Simulation summary

r2SCAN+rVV10 gives monoclinic Rb4PuO4 (C2/m) a formation energy from the elements of -2.06 eV/atom.

r2SCAN+rVV10 gives monoclinic LiPaS3 (C2/m) a formation energy from the elements of -1.69 eV/atom.

DFT-r2SCAN gives CaMg6Zn6 (Immm) a formation energy from the elements of -0.15 eV/atom.

r2SCAN+rVV10 predicts that monoclinic CsThBS4 (P21/m) has a formation energy from the elements of -1.59 eV/atom.

r2SCAN+rVV10 gives monoclinic Ba3BiAs (P21/c) a formation energy from the elements of -1.24 eV/atom.

DFT-r2SCAN predicts that rhombohedral NbZn3Al3 (R-3m) has a formation energy from the elements of -0.20 eV/atom.

DFT-r2SCAN gives tetragonal dimanganese phosphide (Mn2P) (P4/nmm) a formation energy from the elements of -0.55 eV/atom.

DFT-r2SCAN gives orthorhombic UVP (Pnma) a formation energy from the elements of -0.86 eV/atom.

r2SCAN+rVV10 predicts that orthorhombic Li3Sr2Br7 (Cmc21) has a formation energy from the elements of -2.01 eV/atom.

DFT-r2SCAN predicts that Mg4Au5In (P4/mmm) has a formation energy from the elements of -0.52 eV/atom.

DFT-r2SCAN gives tetragonal Hf2Ni3Au (P4mm) a formation energy from the elements of -0.47 eV/atom.

r2SCAN+rVV10 gives monoclinic K2Ag2ThS4 (C2/m) a formation energy from the elements of -1.37 eV/atom.

DFT-r2SCAN predicts that Y2Pd4InSn (P-3m1) has a formation energy from the elements of -0.89 eV/atom.

DFT-r2SCAN predicts that hexagonal PuCoSn (P-62m) has a formation energy from the elements of -0.30 eV/atom.

DFT-r2SCAN gives AlHf3N2 (P63/mmc) a formation energy from the elements of -1.41 eV/atom.

DFT-r2SCAN predicts that Sc3Zr3TaN8 (R-3m) has a formation energy from the elements of -1.90 eV/atom.